Compound, Case, Method, Result
SiO2, "recoiling Si atom, α-quartz structure, bonded to 4 O, 180-atom cell at 0 K, kicked along [0.27 -1 0.73 -0.64], 49° from pointing at a bonded neighbour, on a line that passes 1.2 Å from the O atom 3.3 Å ahead", r²SCAN molecular dynamics, "largest single-atom E_kin excluding the struck atom, following a recoil of 32.6 eV 2.5 eV; largest single-atom E_kin excluding the struck atom, following a recoil of 35.7 eV 2.1 eV; largest single-atom E_kin excluding the struck atom, following a recoil of 42.8 eV 3.1 eV; largest single-atom E_kin excluding the struck atom, following a recoil of 51.4 eV 4.1 eV; largest single-atom E_kin excluding the struck atom, following a recoil of 56.3 eV 3.8 eV; largest single-atom E_kin excluding the struck atom, following a recoil of 61.6 eV 4.2 eV"
Si2N2O, "recoiling N atom, sinoite structure, axes c < b < a, bonded to 3 Si, 200-atom cell at 0 K, kicked about 3° off the line of one of its bonds, towards that neighbour, 3° from pointing at a bonded neighbour, 167° from the c axis, on a line that passes 0.1 Å from the Si atom 1.7 Å ahead", r²SCAN molecular dynamics, "largest single-atom E_kin excluding the struck atom, following a recoil of 35.7 eV 22.8 eV; largest single-atom E_kin excluding the struck atom, following a recoil of 42.8 eV 28.2 eV; largest single-atom E_kin excluding the struck atom, following a recoil of 51.4 eV 34.9 eV; largest single-atom E_kin excluding the struck atom, following a recoil of 61.6 eV 42.8 eV; largest single-atom E_kin excluding the struck atom, following a recoil of 67.5 eV 47.5 eV; largest single-atom E_kin excluding the struck atom, following a recoil of 74 eV 52.7 eV"